Simulation summary

| formula | symmetry | case | method | carbon-13 contact hyperfine coupling [MHz] | ¹³C anisotropic hyperfine parameter b (A∥ = a + 2b) [MHz] | integrated spin magnetization in the atom's Voronoi volume [electrons] |
|---|---|---|---|---|---|---|
| 3C-SiC | F-43m | P on Si's site next to a vacancy of C, 3C polytype, charge 0, spin 1/2, about Cs symmetry, nucleus: C with 4 Si at 1.87 to 1.88 Å, 1.87 Å from the atom with the most spin | DD-PBE0 on HSE06 geometries | 40.0 | 2.88 | 0.037 |